DFT results

HSE06 predicts that monoclinic AcGeO2N (P2_1, monoclinic) has a total magnetic moment per atom of 0.00 Bohr magnetons per atom.
r2SCAN predicts that monoclinic Zr4NiS8 (P2_1/m, monoclinic) has a total magnetic moment per atom of 0.00 Bohr magnetons per atom.
r2SCAN+rVV10 gives triclinic Pd5Cl14 (P-1, triclinic) a total magnetic moment per atom of 0.00 Bohr magnetons per atom.
r2SCAN+U predicts that tetragonal FeK2F4 (I4/mmm, tetragonal) has a total magnetic moment per atom of 0.00 Bohr magnetons per atom.
r2SCAN gives Rb2LiGaF6 (P-3m1) a total magnetic moment per atom of 0.00 Bohr magnetons per atom.
r2SCAN gives orthorhombic Ni4MnP (Pmn2_1, orthorhombic) a total magnetic moment per atom of 0.90 Bohr magnetons per atom.
r2SCAN+U+rVV10 predicts that LiMnRuBr6 (P312) has a total magnetic moment per atom of 0.00 Bohr magnetons per atom.
r2SCAN predicts that monoclinic PtZr5P (Cc, monoclinic) has a total magnetic moment per atom of 0.00 Bohr magnetons per atom.
PBE predicts that cubic NiCoFeMn (F-43m, cubic) has a total magnetic moment per atom of 2.19 Bohr magnetons per atom. In experiments on NiCoFeMn (fcc, Fm-3m), the saturation moment per atom is 0.19 μB (as-cast, not at 0 K).
r2SCAN+rVV10 gives monoclinic Ag3CsTe2 (C2/m, monoclinic) a total magnetic moment per atom of 0.00 Bohr magnetons per atom.
HSE06 gives orthorhombic LiAlTe2 (lithium aluminum ditelluride) (Pna2_1, orthorhombic) a total magnetic moment per atom of 0.00 Bohr magnetons per atom.
r2SCAN+U predicts that orthorhombic Li2Mn2S3O12 (Fmm2, orthorhombic) has a total magnetic moment per atom of 0.00 Bohr magnetons per atom.
r2SCAN predicts that cubic AlZrRh2 (Fm-3m, cubic) has a total magnetic moment per atom of 0.00 Bohr magnetons per atom.
r2SCAN+rVV10 predicts that tetragonal AlZn2CuSe4 (I-4, tetragonal) has a total magnetic moment per atom of 0.00 Bohr magnetons per atom.
r2SCAN predicts that Cr3OsO6(OH)2 (C2/m) has a total magnetic moment per atom of 0.43 Bohr magnetons per atom.
r2SCAN predicts that cubic TlNdLi2 (Fm-3m, cubic) (remark: 4f moments left out) has a total magnetic moment per atom of 0.00 Bohr magnetons per atom.
r2SCAN predicts that trigonal ZnCuLaAs2 (P3m1, trigonal) has a total magnetic moment per atom of 0.00 Bohr magnetons per atom.
r2SCAN gives SrPtSb-type PtBaAs a total magnetic moment per atom of 0.00 Bohr magnetons per atom.
r2SCAN+rVV10 predicts that tetragonal ThSbAs (P4/nmm, tetragonal) has a total magnetic moment per atom of 0.00 Bohr magnetons per atom.
r2SCAN predicts that half-Heusler SnPtMg has a total magnetic moment per atom of 0.00 Bohr magnetons per atom.
r2SCAN+U+rVV10 predicts that monoclinic Sr4ZnCrO10C2 (C2, monoclinic) has a total magnetic moment per atom of 0.00 Bohr magnetons per atom.
r2SCAN predicts that trigonal FeRe2O8 (ferrous perrhenate) (P-3m1, trigonal) (remark: the magnetic order is undecided) has a total magnetic moment per atom of 0.36 Bohr magnetons per atom.
r2SCAN+rVV10 predicts that monoclinic YNaCl4 (P2/c, monoclinic) has a total magnetic moment per atom of 0.00 Bohr magnetons per atom.
r2SCAN+rVV10 predicts that orthorhombic HgTlCl3 (Pnma, orthorhombic) has a total magnetic moment per atom of 0.00 Bohr magnetons per atom.
r2SCAN gives monoclinic Ir3NiSi2 (P2_1/m, monoclinic) a total magnetic moment per atom of 0.00 Bohr magnetons per atom.
r2SCAN gives pyrite-type plumbic oxide a total magnetic moment per atom of 0.00 Bohr magnetons per atom.
PBE gives KLi6SbO6 (R-3m) a total magnetic moment per atom of 0.00 Bohr magnetons per atom.
r2SCAN gives Na2HgPdF6 (P21/c) a total magnetic moment per atom of 0.00 Bohr magnetons per atom.
r2SCAN+rVV10 gives monoclinic CuZnO4H4 (P2_1, monoclinic) a total magnetic moment per atom of 0.00 Bohr magnetons per atom.
r2SCAN gives cubic Pb3Gd (Pm-3m, cubic) a total magnetic moment per atom of 0.00 Bohr magnetons per atom.
r2SCAN gives A15 GaMo3 a total magnetic moment per atom of 0.00 Bohr magnetons per atom.
r2SCAN0 predicts that vaterite-type yttrium orthoborate (C2/c, monoclinic) has a total magnetic moment per atom of 0.00 Bohr magnetons per atom.